Simulation summary

Al2YInN4 (P3m1) by RPA@r2SCAN (remark: doubtful: it includes the strain energy of another functional's geometry) => ΔEf -1.03 eV/atom
SrMg2Ag4 (I4/mmm) by DFT-LDA (remark: doubtful: it includes the strain energy of another functional's geometry) => ΔEf -0.24 eV/atom
Nb2MgB6 (P6/mmm) by RPA@r2SCAN => ΔEf -0.61 eV/atom
Co5Pd (P-3m1) by GGA-PBEsol => ΔEf 0.08 eV/atom
Al2ZnCu3 (P4/mmm) by TM (remark: doubtful: it includes the strain energy of another functional's geometry) => ΔEf -0.16 eV/atom
AuCu3PdDy (R3m) by MACE-MPA-0 (machine-learned potential) => ΔEf -0.42 eV/atom
InSb (P-6m2) by MACE-MPA-0 (machine-learned potential) => ΔEf 0.11 eV/atom; vs experimental value: InSb (cubic, F-43m): formation enthalpy -30.5 kJ/mol, or -0.158 eV/atom (298 K)
AuLaCa2Se4 (Cmmm) by PET-OMAD-S (machine-learned potential) => ΔEf -1.47 eV/atom